Computed values

Calculations on an interface-adjacent H interstitial in the SiO2/GaN(1-100) heterostructure (within amorphous SiO2, 0.1 Å off interface 1, attached to 1 O in charge state q = +1, to 1 Si in charge state q = -1) with DFT-r2SCAN (remark: one site in one model; shallow levels aren't counted; its depth differs with its charge) yield an equilibrium charge state with EF = E_VBM of GaN of 1 e and a stable defect charge state at EF = EC of GaN of -1 e.